Simulation summary

amorphous Al2O3 with 7.2×10¹⁴ OH/cm², reaction C2H5S* + H* → EtSH at a full inhibitor layer of ethanethiol (bound by EtSH + OH* → C2H5S* + H2O; 4.5 per nm²), 1.11 nm² surface unit cell by r2SCAN+rVV10 (remark: an unconfirmed saddle; one patch of a glass that a learned potential made; the slab has a lower form) → Bader charge of the reacting Al atom at the transition state 2.56 e, Bader charge of the reacting O atom at the transition state -1.65 e, Bader charge of the reacting H atom at the transition state 0.22 e, Bader charge of the reacting S atom at the transition state -0.37 e
β-Si3N4(0001) with 6.0 NH2 and 6.0 NH per nm², reaction N-AlMe2* + NH3 → N-AlMe(NH2)* + CH4 (co-reactant's ligand exchange; following N-H* + AlMe3 → N-AlMe2* + CH4; the grafted Al is bonded to one N and two NH2 of the surface), 1.50 nm² cell by r2SCAN+rVV10 → Bader charge of the reacting Al atom at the transition state 2.45 e, Bader charge of the reacting C atom at the transition state -0.48 e, Bader charge of the reacting N atom at the transition state -1.33 e, Bader charge of the reacting H atom at the transition state 0.47 e
RuAl(110) with 4.0 Br per nm² on its terrace, etch step *AlBr2 + *Br → AlBr3(g) (the Al is an adatom, and takes Br from the terrace), 1.00 nm² cell by r2SCAN+rVV10 (remark: r2SCAN+rVV10's magnetism here may be an artefact) → Bader charge of the reacting Al atom at the transition state 2.06 e, Bader charge of the reacting Br atom at the transition state -0.60 e
H-covered AlN(0001)-2×2 with N adatoms, reaction H* + H* → H2(g) (recombinative desorption) at an adatom and the nearest rest atom (N-H and Al-H), 1.00 nm² surface cell by r2SCAN+rVV10 (remark: charges from the smooth valence density) → Bader charge of the reacting Al atom at the transition state 2.35 e, Bader charge of the reacting N atom at the transition state -2.12 e